Ge1 Pt1 Te1 (Pca2_1, orthorhombic), temperature: 600, bands: hse06, carriers: holes, doping: 19 / r2SCAN's bands fitted to HSE06's (with spin-orbit coupling) / band gap used in the calculation (HSE06 with spin-orbit coupling): 0.33 eV
Al4SiO8 (C2/m) / r²SCAN / net magnetic moment μ: 0.00 μB/atom
Ba2 Bi2 Ca1 (Cmc2_1, orthorhombic), temperature: 300 / r2SCAN+rVV10 / maximum directional lattice thermal conductivity at 300 K from the Boltzmann transport equation with r2SCAN: 1.28 W/(m K) / isotopically pure average lattice thermal conductivity at 300 K (r2SCAN, BTE): 1.06 W/(m K) / four-phonon contribution to the total scattering rate of heat-carrying phonons at 300 K (BTE, r2SCAN): 8.0 % / cutoff MFP giving half of the total lattice thermal conductivity at 300 K by the BTE with the r2SCAN meta-GGA: 20.2 nm / lattice thermal conductivity along the a axis at 300 K from the Boltzmann transport equation with r2SCAN: 1.28 W/(m K) / r2SCAN lattice thermal conductivity κ_L in the b direction at 300 K from the phonon Boltzmann equation: 0.89 W/(m K)
Mg3 O4 V1 (P2/c, monoclinic) / r2SCAN+U / mean free path at which the normalized cumulative κ_ph reaches 0.5 at 300 K in r²SCAN+U BTE calculations: 43.8 nm / r2SCAN+U BTE 4ph share of heat-carrying phonon scattering at T = 300 K: 5.6 % / r2SCAN+U isotope effect P = κ_pure/κ_nat − 1 on the lattice thermal conductivity at 300 K: 4.4 %
P2 Se1 Ti3 (P6_3/mmc, hexagonal) / r²SCAN / calculated band gap: 0.00 eV
Co1 Ga1 V6 (Pm-3, cubic) / r²SCAN / atomic volume: 12.8 Å^3/atom
Sb4 Sr3 Zn3 (I-43d, cubic) / r²SCAN / density: 5.87 g/cm3 / energy relative to competing phases: 66 meV atom⁻¹ / cohesive energy per atom: 2.74 eV per atom
Ca3 Li1 Mg5 P5 S1 (P3m1, trigonal) / an independent-particle absorption spectrum (r2SCAN, shifted to G0W0's gap) / calculated optical absorption edge minus bandgap: 1.00 eV / Δn(589 nm): 0.029 / refractive index n (λ = 589 nm): 2.58